## Ba3Ga2Ge2 [No. 71], (010) surface, 12.4 Å thick film
DFT (r2SCAN) results
work function: 3.24 eV